Crystal  Symmetry  Case  Theory  Remark  Result
Mg2Pt(101)  I4/mcm, no. 140  film thickness 10.5 Å  r²SCAN  -  surface energy 1.23 J m⁻²
YScPt2(110)  Fm-3m, no. 225  film thickness 9.5 Å  LDA  -  density of electronic states g(E) within roughly 0.2 eV on either side of the Fermi level 0.625 states/eV per atom
Mn3Co5Ni2  P4/mmm  (110) surface, 3.4 Å film  BEEF-vdW  not the ground state  density of electronic states g(E) within roughly 0.2 eV on either side of the Fermi level 1.001 states/eV per atom; spin polarization near the Fermi level -45.70 %; largest local magnetic moment (spin contribution) 3.755 μ_B
RbNa4I5  C2/m, no. 12  -  HSE06  -  calculated minimum direct band gap 4.557 eV
CsGaSe2  C2, no. 5  point defect I_Se (6-fold site), 1 in every 16 substituted  optPBE-vdW  -  net μ_spin per cell 1.001 μ_B; largest local magnetic moment (spin contribution) 0.252 μ_B
HgZnTe2(100)  Pmn21, no. 31  film thickness 6.6 Å  r²SCAN  -  CBM depth below vacuum 3.81 eV
MgHg4STe4  Imm2  (100) surface, 9.1 Å film  r²SCAN  -  surface energy 0.21 J m⁻²
Ba2LaRh  P4/nmm, no. 129  -  r²SCAN  -  average volume per atom 43.3 Å³ per atom
Pd4Au2Cu5(100)  C2/m, no. 12  film thickness 12.8 Å  r2SCAN+SOC  -  surface energy 1.69 J m⁻²
FeRh5Ga4  P4/mmm  (110) surface, 8.4 Å film  r²SCAN  -  surface energy 1.56 J m⁻²
AgZnInSe3  Cm, no. 8  -  optB88-vdW  doubtful: it includes the strain energy of another functional's geometry  enthalpy of formation -0.48 eV/atom
NpAu2Si2  I4/mmm, no. 139  -  r²SCAN  -  density of electronic states g(E) within roughly 0.2 eV on either side of the Fermi level 0.270 states/eV per atom; spin polarization near the Fermi level 21.55 %; largest local magnetic moment (spin contribution) 3.862 μ_B
YZrAs  I4/mmm, no. 139  neutral point defect Y_i, calculated in a cell of 30 atoms  HISS  -  density of electronic states g(E) within roughly 0.4 eV on either side of the Fermi level 0.551 states/eV per atom
PtSbSe  Pmn21, no. 31  -  r2SCAN+SOC  doubtful: it includes the strain energy of another functional's geometry  enthalpy of formation -0.43 eV/atom
Mg5Zr4  I4/mmm  (100) surface, 9.8 Å film  r²SCAN  -  surface energy 1.14 J m⁻²
Ta2W3TiC6  P4mm  V substituting for Ta (site 2 of 2), 1 in 8  GGA-PBEsol  -  density of electronic states g(E) within roughly 0.4 eV on either side of the Fermi level 0.411 states/eV per atom
cadmium diiodide  P-3m1, no. 164  two-dimensional structure, number of layers: 1  mBEEF  -  electron effective mass m* 0.51 m0
SrSnF6(001)  Fm-3m, no. 225  film thickness 4.4 Å  SCAN+rVV10  -  CBM depth below vacuum 2.71 eV
strontium metatantalate  P4/mmm, no. 123  point defect Hf_Ta, 1 in every 8 substituted  r²SCAN  doubtful  substitution energy E_sub 0.98 eV
Ba2Zn4In3Sn  C222  Cu substituting for Zn (site 2 of 3), 1 in 12  r²SCAN  -  cell length a 6.623 angstrom; b 6.652 angstrom; unit-cell parameter c 11.54 angstrom; mean distance between the dopant and its 4 nearest neighbours 2.680 angstrom; ΔV_atom/V_atom -0.451 %
Sr3SeTe2(010)  Immm, no. 71  film thickness 13.0 Å  HSE06  -  surface energy 0.30 J m⁻²
Tl2MnSnTe4(100)  I-42m, no. 121  film thickness 12.6 Å  GGA-PBEsol  not the ground state  CBM depth below vacuum 4.60 eV
cesium magnesium triiodide(10-10)  P63/mmc, no. 194  film thickness 21.1 Å  r²SCAN  -  surface energy 0.08 J m⁻²
Mg12PtIn3  P4/mmm, no. 123  point defect Hg_In (site 2 of 2), 1 in every 6 substituted  SevenNet-l3i5 (machine-learned potential)  -  substitution energy E_sub -0.19 eV
TaNbP2  C2  -  r²SCAN  -  cell length a 4.710 angstrom; b 11.43 angstrom; unit-cell parameter c 7.445 angstrom; lattice parameter β (conventional cell) 108.4 degrees
A-type Y2O3  P-3m1  Ta substituting for Y, 1 in 18  HSE06  doubtful: it includes the strain energy of another functional's geometry  substitution energy E_sub 5.57 eV
Heusler Co2FeSi  -  point defect Pd_Fe, 1 in every 8 substituted  r²SCAN  doubtful  net μ_spin per cell 41.69 μ_B
Al3BN2P2  P-4m2, no. 115  neutral point defect V_N, 64-site supercell, all Δμ = 0 relative to the elemental phases  GGA-PBEsol  -  formation energy 4.94 eV
Ca3STe2(10-10)  P63/mmc, no. 194  film thickness 7.3 Å  sX-LDA  doubtful: the cells may differ in a second way, such as a distortion that only some of them made, so their differences needn't come from the stated change  calculated minimum direct band gap 0.837 eV
Ti3Cu2O  P4132, no. 213  -  vdW-DF3-opt1  -  density of electronic states g(E) within roughly 0.4 eV on either side of the Fermi level 0.954 states/eV per atom
Pd2SnP(100)  Pnma, no. 62  film thickness 13.8 Å  GGA-PBEsol  -  density of electronic states g(E) within roughly 0.2 eV on either side of the Fermi level 0.400 states/eV per atom
SrMgIrO6  P312  (11-20) surface, 7.8 Å film  HSE06  -  E_vac − EF 5.72 eV